Computed values

wurtzite GaN, O interstitial (O_i), charge -1, spin 1/2, about Cs symmetry, nucleus: Ga with 1 O at 1.80 Å and 3 N at 1.93 to 1.94 Å, 3.13 Å from the atom with the most spin by PBEsol on HSE06 geometries (remark: this charge is never the stable one; the isotropic part lacks core polarization) -> isotropic hyperfine parameter a(⁶⁹Ga) -32.5 MHz, dipolar hyperfine coupling T(⁶⁹Ga) (A∥ = A_iso + 2T) -1.47 MHz